Compound; Space group; Case; Method; Remark; Result
corundum (Al2O3); -; point defect Ta_{i}, lowest formation energy configuration for each q; HSE06; "the same atoms are lower as another defect; a doubtful state; the supercell may bias an open shell's anisotropy; not checked against measurements"; "transition level above the valence band top at a hydrostatic volume change of -1.5% (+4/+3) 3.865 eV; transition level above the valence band top at a hydrostatic volume change of +1.5% (+4/+3) 3.840 eV; transition level above the valence band top at -2% biaxial strain in the (001) plane (+4/+3) 3.874 eV; transition level above the valence band top at +2% biaxial strain in the (001) plane (+4/+3) 3.640 eV; transition level above the valence band top at -1% strain under uniaxial stress along [100] (+4/+3) 3.854 eV; transition level above the valence band top at +1% strain under uniaxial stress along [100] (+4/+3) 3.814 eV"
α-quartz SiO2; P3221; C on Si's site next to Sn on Si's site, in its lowest form at each charge; HSE06; "the supercell may bias an open shell's anisotropy; its two charges lie on unlike sites or axes; not checked against measurements"; "transition level above the valence band top at a hydrostatic volume change of -1.5% (+1/0) 0.907 eV; transition level above the valence band top at a hydrostatic volume change of +1.5% (+1/0) 1.011 eV; transition level above the valence band top at -2% biaxial strain in the (001) plane (+1/0) 0.890 eV; transition level above the valence band top at +2% biaxial strain in the (001) plane (+1/0) 1.041 eV; transition level above the valence band top at -1% strain under uniaxial stress along [100] in the most favourable orientation (+1/0) 0.964 eV; transition level above the valence band top at +1% strain under uniaxial stress along [100] in the most favourable orientation (+1/0) 0.967 eV"